Computed values

Task: estimate the r²SCAN+D4 result for AuPS2 (space group Cm, #8) (+0.8% [001] uniaxial strain).
Answer: computed Eg^dir 0.917 eV

Task: estimate the PBEsol result for rhombohedral KNbO3 (space group R3m, #160) (+1% isotropic strain within the (11-20) plane).
Answer: computed Eg^dir 3.081 eV

Task: estimate the HISS result for CuHg2GaTe4 (space group Cm, #8) (lattice fixed to that of CuHg2InTe4).
Answer: computed Eg^dir 0.462 eV

Q: What does HSEsol+SOC give for CuBiOTe (space group P4/nmm) (-0.75% uniaxial strain along [100])?
A: The computed Eg^dir is 0.360 eV, the strain energy per atom is 0.373 meV per atom and the longitudinal stress in uniaxial tension (+) or compression (−) is -0.823 GPa.